First-principles data

## SiO₂(101) (α-cristobalite, 4.9 single silanols/nm²), band of the O-H stretch of OH bonded to Si (the higher in wavenumber of 2 such; 2 modes per cell) at the reacting site after the step Hf-O-H* + HfCl4 → Hf-O-HfCl3* + HCl (earlier: HfCl4 binds at O-H and loses Cl as HCl, then H2O replaces the grafted group's Cl with OH, releasing HCl (three times)), cell area 1.6 nm²
PBEsol results
remark: the product may have lower forms
mean bond length ⟨r⟩ of the stretching bonds: 0.976 Å

## HCOOH adsorbate on a bare α-MoO₃(010) slab, undissociated, 0.77 molecules/nm²
ωB97M-V//r2SCAN+rVV10 results
adsorption energy E_ads (negative = exothermic): -0.46 eV

## reaction [AlF₄(H₂O)₂]⁻ + F⁻ ⇌ [AlF₅(H₂O)]²⁻ + H₂O in aqueous solution
ωB97M-V/SMD//B3LYP-D4 with 12 explicit outer waters results
remark: this method missed its lab check; the method's mean absolute error on like measurements is 1.8 log units
log stability constant (log₁₀ K) at 25 °C: -2.4
Δ_rG⦵(25 °C): 13.7 kJ/mol

## reaction Ti(CH3CH(CH3)O)(CH3C(CH3)O)* → Ti(CH3CH(CH3)O)* + CH3C(CH3)O* on Si-terminated C54-TiSi2(111)
rev-vdW-DF2 results
remark: this method puts whole depositions too far uphill
surface reaction energy ΔE, each adsorbate in its own cell: 0.13 eV

## V_O-2H complex in a-GaZnO with Ga:Zn = 2:1
r2SCAN results
remark: a learned potential made the glass; not checked against measurements
σ over sites of the H insertion energy per atom, from H₂ gas into the vacancy, empty charge state 0, filled charge state 0, E_F = CBM: 0.11 eV
σ over sites of the H insertion energy per atom, from H₂ gas into the vacancy, empty charge state +2, filled charge state 0, E_F = CBM: 0.20 eV

## 5-atom Ag cluster on Ru(0001), with a full layer of H in fcc hollows, unreacted with the surface
PBEsol results
remark: the same calculation in r2SCAN+rVV10 missed its lab check
energy of the heaped or upright form less the flat-lying form: -0.13 eV

## an isolated pair of neutral C and S atoms, lowest electronic state found, head-on collision, by centre-of-mass energy
scalar-relativistic CCSD(T) results
remark: not checked against measurements; the basis may hold a barely bound electron too tightly
internuclear separation at closest approach for E = 3000 eV: 0.1729 Å

## single O-for-Si substitution 3.5 Å beneath the terminating Ni layer of δ-Ni₂Si(100), b < a < c setting
rev-vdW-DF2 results
remark: this method missed its lab check on pure metals; the clean slab may be magnetic
substitution energy ΔE_sub (O reservoir: H₂O gas minus H₂, Si reservoir: solid Si): 3.85 eV